polar orthorhombic (Pca21) ZrO2 with Y on 6.25% of the cation sites and compensating vacancies on 1.56% of the O sites, (111) film at -1% biaxial strain, one quasi-random Zr30Y2O63 cell
functional: r²SCAN+rVV10
Q<sub>Bader</sub>(Y), mean: 2.24 e
Q<sub>Bader</sub>(Zr), mean: 2.69 e
Q<sub>Bader</sub>(O), mean: -1.35 e